First-principles data

Mo2N (molybdenum nitride) [P4_2/mnm, No. 136] (on the lattice of V2N) was studied in DFT-r2SCAN, where its D(E) averaged from about 0.2 eV below to about 0.2 eV above E_F equals 0.523 states/eV per atom.
Within BEEF-vdW, Sr3Al2In4 [C2/m] is found to have a D(E) averaged from about 0.2 eV below to about 0.2 eV above E_F of 0.394 states/eV per atom.
Zr4TaN4 (zirconium tantalum nitride) [I4/m, No. 87] was studied in DFT-PBEsol, where its D(E) averaged from about 0.2 eV below to about 0.2 eV above E_F equals 0.311 states/eV per atom.
Within DFT (LDA), Cr3C2 (chromium carbide) [Cmcm, No. 63] is found to have a D(E) averaged from about 0.2 eV below to about 0.2 eV above E_F of 0.723 states/eV per atom.
Within SOGGA11, W7Si (tungsten silicide) [I4/mmm, No. 139] (on the lattice of Ta7Si) is found to have a D(E) averaged from about 0.2 eV below to about 0.2 eV above E_F of 0.593 states/eV per atom.
intermetallic CaMg2Co [Cmcm, No. 63] (on the lattice of CaMg2Ir) was studied in DFT-r2SCAN, where its D(E) averaged from about 0.2 eV below to about 0.2 eV above E_F equals 0.692 states/eV per atom.
Within optB88-vdW, SrAu4Sb4 (strontium gold antimonide) [I4/m, No. 87] is found to have a D(E) averaged from about 0.2 eV below to about 0.2 eV above E_F of 0.268 states/eV per atom.
Within HISS, Ga4STe5 [C2/m] is found to have a D(E) averaged from about 0.2 eV below to about 0.2 eV above E_F of 0.301 states/eV per atom.
Within BEEF-vdW, Sc4Bi3S (scandium bismuth sulfide) [Cmmm, No. 65] is found to have a D(E) averaged from about 0.2 eV below to about 0.2 eV above E_F of 0.475 states/eV per atom.
intermetallic LaPdCuCd [R3m, No. 160] was studied in WC, where its D(E) averaged from about 0.2 eV below to about 0.2 eV above E_F equals 0.574 states/eV per atom and its Fermi velocity averaged over the Fermi surface equals 4.988 10⁵ m/s.
Within DFT-r2SCAN, intermetallic Mg2Pd [Fm-3m, No. 225] is found to have a D(E) averaged from about 0.2 eV below to about 0.2 eV above E_F of 0.307 states/eV per atom, a Fermi velocity averaged over the Fermi surface of 10.55 10⁵ m/s, a Hill-averaged shear modulus G_H of 20.82 GPa, an E_VRH of 56.19 GPa, a C11 of 100.0 GPa and a C12 of 43.26 GPa.
Eu2NiCuAs2 (europium nickel copper arsenide) [P-6m2, No. 187] was studied in DFT-HSE06, where its D(E) averaged from about 0.2 eV below to about 0.2 eV above E_F equals 0.269 states/eV per atom, its spin polarization near the Fermi level equals 29.35 % and its max. atomic spin moment m_s equals 6.941 Bohr magnetons.